Task: estimate the PBE+D3(BJ) result for a two-dimensional structure of MoSSe (two layers, turned 180°, Se over S) (remark: doubtful).
Answer: E$_{vac}$ − E$_{VBM}$ 5.97 eV

Q: What does HSE03 give for a two-dimensional structure of indium monotelluride (two layers, parallel, Te over Te)?
A: The E$_{vac}$ − E$_{VBM}$ is 5.48 eV.

Task: estimate the vdW-DF result for a two-dimensional structure of WSSe (two layers, parallel, Se over S) (remark: doubtful).
Answer: E$_{vac}$ − E$_{VBM}$ 5.96 eV

Q: What does HSE06@PBE give for a two-dimensional structure of molybdenum diselenide?
A: The E$_{vac}$ − E$_{VBM}$ is 5.46 eV.

Q: What does revPBE+D3(BJ) give for a two-dimensional structure of copper(I) iodide (two layers, turned 180°, I over a hollow)?
A: The E$_{vac}$ − E$_{VBM}$ is 4.59 eV.

Task: estimate the PBE+D3 result for a two-dimensional structure of SbBiSeTe$_{2}$ (two layers, turned 180°, Te over Se) (remark: doubtful).
Answer: E$_{vac}$ − E$_{VBM}$ 5.07 eV

Q: What does PBE0@PBE give for a two-dimensional structure of ordered In$_{0.5}$Ga$_{0.5}$Se$_{0.5}$Te$_{0.5}$ (two layers, parallel, Se over Te) (remark: doubtful)?
A: The E$_{vac}$ − E$_{VBM}$ is 5.36 eV.

Q: What does DFT-PBEsol give for a two-dimensional structure of indium monoselenide (two layers, turned 180°, Se over Se)?
A: The E$_{vac}$ − E$_{VBM}$ is 5.58 eV.

Q: What does DFT-PBEsol give for a sheet of GeC (two layers, turned 180°, C over a hollow)?
A: The E$_{vac}$ − E$_{VBM}$ is 4.64 eV.

Task: estimate the PBE+D3(BJ) result for a two-dimensional structure of bismuth telluride (two layers, turned 180°, Te over Bi) (remark: doubtful).
Answer: E$_{vac}$ − E$_{VBM}$ 5.00 eV

Q: What does DFT (LDA) give for a sheet of SnSSe (remark: doubtful)?
A: The E$_{vac}$ − E$_{VBM}$ is 6.16 eV.

Q: What does HSE06@PBE give for a sheet of PtO2 (two layers, parallel, O over O)?
A: The E$_{vac}$ − E$_{VBM}$ is 8.09 eV.

Task: estimate the r2SCAN+D3(BJ) result for a two-dimensional structure of ordered In$_{0.5}$Ga$_{0.5}$S (two layers, turned 180°, S over a hollow) (remark: doubtful).
Answer: E$_{vac}$ − E$_{VBM}$ 5.87 eV

Task: estimate the PBE+D3(BJ) result for a sheet of Bi2Se2Te (two layers, turned 180°, Se over Te).
Answer: E$_{vac}$ − E$_{VBM}$ 5.47 eV

Q: What does DFT-PBEsol give for a two-dimensional structure of HgGeSe$_{2}$ (remark: doubtful)?
A: The E$_{vac}$ − E$_{VBM}$ is 5.53 eV.

Task: estimate the DFT (LDA) result for a two-dimensional structure of Sb$_{2}$SeTe$_{2}$ (remark: doubtful).
Answer: E$_{vac}$ − E$_{VBM}$ 5.17 eV

Q: What does DFT (LDA) give for a two-dimensional structure of CdInAlS$_{4}$ (two layers, parallel, S over S) (remark: doubtful)?
A: The E$_{vac}$ − E$_{VBM}$ is 5.01 eV.

Q: What does revTPSS give for a sheet of BP?
A: The E$_{vac}$ − E$_{VBM}$ is 5.13 eV.

Q: What does DFT (LDA) give for a sheet of InGaSe2 (two layers, parallel, Se over In) (remark: doubtful)?
A: The E$_{vac}$ − E$_{VBM}$ is 5.89 eV.

Task: estimate the DFT (r2SCAN) result for a sheet of In2TeSe (two layers, turned 180°, Se over Te) (remark: doubtful).
Answer: E$_{vac}$ − E$_{VBM}$ 5.25 eV

Task: estimate the DFT (LDA) result for a sheet of GaSe (two layers, turned 180°, Se over a hollow).
Answer: E$_{vac}$ − E$_{VBM}$ 5.66 eV

Q: What does DFT (LDA) give for a two-dimensional structure of BiSbSe$_{3}$ (two layers, parallel, Se over a deeper Se) (remark: doubtful)?
A: The E$_{vac}$ − E$_{VBM}$ is 5.67 eV.

Q: What does DFT (LDA) give for a sheet of GeSe (two layers, turned 180°, Ge over Ge) (remark: doubtful)?
A: The E$_{vac}$ − E$_{VBM}$ is 5.43 eV.

Q: What does hybrid DFT (HSE06) give for a two-dimensional structure of MoSeTe (two layers, turned 180°, Te over a hollow) (remark: doubtful)?
A: The E$_{vac}$ − E$_{VBM}$ is 5.91 eV.

Q: What does r2SCAN+D3(BJ) give for a two-dimensional structure of GeSSe (two layers, turned 180°, S over Se) (remark: doubtful: the smearing may have much effect on the result)?
A: The E$_{vac}$ − E$_{VBM}$ is 5.72 eV.

Task: estimate the DFT (LDA) result for a sheet of MoS2.
Answer: E$_{vac}$ − E$_{VBM}$ 6.04 eV

Task: estimate the PBE+D3(BJ) result for a two-dimensional structure of zirconium disulfide (two layers, parallel, S over S).
Answer: E$_{vac}$ − E$_{VBM}$ 6.39 eV

Task: estimate the HSE06@PBE result for a sheet of ZrSSe (two layers, turned 180°, S over Zr) (remark: doubtful).
Answer: E$_{vac}$ − E$_{VBM}$ 6.24 eV

Task: estimate the rSCAN result for a sheet of GaS.
Answer: E$_{vac}$ − E$_{VBM}$ 6.62 eV

Task: estimate the HSE06@PBE result for a two-dimensional structure of BiSbTe$_{3}$ (two layers, turned 180°, Te over Bi) (remark: doubtful).
Answer: E$_{vac}$ − E$_{VBM}$ 4.94 eV

Task: estimate the DFT (r2SCAN) result for a sheet of ZrSeTe (two layers, turned 180°, Te over Zr) (remark: doubtful: the smearing may have much effect on the result).
Answer: E$_{vac}$ − E$_{VBM}$ 5.63 eV

Task: estimate the DFT (LDA) result for a two-dimensional structure of BiAsSe$_{2}$Te (two layers, turned 180°, Te over Bi) (remark: doubtful).
Answer: E$_{vac}$ − E$_{VBM}$ 5.76 eV